Computed values

RPBE predicts that the B-doped Σ5 (001) twist grain boundary of fcc Ir (GB solute coverage = 1.35 atoms nm⁻²) (remark: the same calculation in r2SCAN missed its lab check) has a segregation energy at the most favorable segregation site, referenced to the lowest-energy bulk Ir site (negative means segregation is favorable) of -1.25 eV.